Simulation summary

Crystal & Symmetry & Case & Method & Remark & Result \\
\hline
Na2CuF4 & P21/c & +2.4% biaxial strain in the (010) plane, other dimensions held & DFT (r2SCAN) & - & magnetization M 0.1 μB/atom \\
tungsten(IV) telluride & P6_3mc & in the PtTe2 lattice & rev-vdW-DF2 & doubtful: the average over energy may be far from the value at the Fermi level itself, and can even change the other way & mean density of states in a window of roughly ±0.2 eV centred on E_F 0.863 states/eV per atom \\
Bi2Ba3N7 & I4/mmm & in the Ba3Bi2O7 lattice & DFT (r2SCAN) & - & calculated band gap E_g 0.0 eV \\
Al4Ag5 & Immm & +2.4% equibiaxial strain in (010), other strain components zero & DFT (r2SCAN) & - & mean density of states in a window of roughly ±0.2 eV centred on E_F 0.360 states/eV per atom; energy difference ΔE with respect to the unstrained lattice 10.90 meV atom⁻¹; avg. in-plane stress (+ = tension) 4.113 GPa \\